{"compound": "cubic CaZn13", "space_group": "Fm-3c, #226", "method": "r2SCAN", "vib. free energy (50 K) [meV/atom]": 26, "vib. free energy (100 K) [meV/atom]": 21, "vib. free energy (200 K) [meV/atom]": 0.0, "vib. free energy (298 K) [meV/atom]": -33, "vib. free energy (600 K) [meV/atom]": -178, "vib. free energy (1000 K) [meV/atom]": -429}